DFT results

CsH2I [Pmmn, #59] was studied in PBEsol+D3(BJ), where its refractive index at 193 nm equals 2.160, its extinction coefficient at 193 nm equals 1.185 and its long-wavelength refractive index (mean over directions) equals 1.767.

Sr2TaNbO6 [Fm-3m, #225] was studied in PBEsol, where its refractive index at 193 nm equals 2.149.

Within r2SCAN, platinum monoboride (PtB) [Fmmm, #69] (remark: doubtful: two programs disagree under PBEsol) is found to have a refractive index at 193 nm of 1.506.

Within rSCAN, Mg2HfZrRh2Ga2 [P-4m2] is found to have a refractive index at 193 nm of 1.264 and an extinction coefficient at 193 nm of 2.190.

ζ′-Au5Sn was studied in PBEsol (remark: doubtful: two programs disagree under PBEsol), where its refractive index at 193 nm equals 1.589.

Within SCAN+rVV10, Li2RhGa [F-43m, #216] (remark: doubtful) is found to have a refractive index at 193 nm of 1.197.

SrAu4In [F-43m, #216] was studied in r2SCAN (remark: doubtful: two programs disagree under PBEsol), where its refractive index at 193 nm equals 1.240.

Within r2SCAN, PtCoCu2Al4 [I4/mmm, #139] (remark: doubtful: two programs disagree under PBEsol) is found to have a refractive index at 193 nm of 1.613.